DFT results

compound  case  theory  remark  E_seg relative to a substitutional site in bulk W (negative if bound) [eV]
Zn at the Σ5 (310)[001] symmetric tilt grain boundary in bcc W  substituting on the most open W site, one solute atom per 0.79 nm²  r2SCAN meta-GGA  this method missed its lab check  -0.18